DFT results

formula  symmetry  functional  calculated band-gap energy [eV]
orthorhombic perovskite NaVF₃  -  HSE06  3.59
NaBaSb  P63/mmc  HSEsol  0.69